Simulation summary

Within r2SCAN, an O atom (bonded to 1 Ga and 2 Zn; 3.35 Å from the defect) at interstitial H (charge -1; as a hydroxyl; nearest metals Ga at 2.5 Å, Zn at 2.5 Å, In at 2.6 Å, In at 2.6 Å and Zn at 3.3 Å) in a-InGaZnO4 obtained at a quenching rate of 3 K ps⁻¹ (remark: such values missed their lab check; a learned potential made the glass; it may ionize in a larger cell; metals trap two of the electrons, and in HSE06 such forms are almost never as stable as charge +1) is found to have a ¹⁷O QCC (C_Q) of 3.11 MHz and an asymmetry ηQ of the quadrupole coupling tensor of 0.19.